Calculated properties

HSEsol run on TaNiSi (10-11) (space group R-3m), 9.9 Å slab (remark: doubtful: it includes the strain energy of another functional's geometry) finished: surface formation energy = 2.60 J m-2
PBEsol run on Sr3AuIn3Ge2 (10-10) (space group P-62m), 6.5 Å slab finished: surface formation energy = 0.89 J m-2